Simulation summary

Crystal, System, Theory, Remark, Result
AlN, "Zr_Al-V_Al pair, charge +1, spin 3/2, about Cs symmetry, nucleus: N with 3 Al at 1.89 to 1.94 Å and 1 Zr at 2.93 Å, 3.55 Å from the atom with the most spin", HSE06, the ground state is unsure, ¹⁴N isotropic hyperfine coupling constant 9.60 MHz; ¹⁴N dipolar HFCC A_dip (A∥ = A_iso + 2A_dip) 12.2 MHz; quadrupolar coupling constant CQ for nitrogen-14 5.20 MHz; quadrupole asymmetry parameter 0.09; atomic spin population (Voronoi partitioning) 0.814 electrons; Ns↑ − Ns↓ in the atom's PAW sphere 0.020 electrons
GaN, "F_N-Mg_Ga pair, charge 0, spin 1/2, about C1 symmetry, nucleus: N with 4 Ga at 1.94 to 1.96 Å, 1.96 Å from the atom with the most spin", PBEsol on HSE06 geometries, this charge is never the stable one, ¹⁴N isotropic hyperfine coupling constant 25.1 MHz; ¹⁴N dipolar HFCC A_dip (A∥ = A_iso + 2A_dip) 2.71 MHz; quadrupolar coupling constant CQ for nitrogen-14 -0.12 MHz; atomic spin population (Voronoi partitioning) 0.062 electrons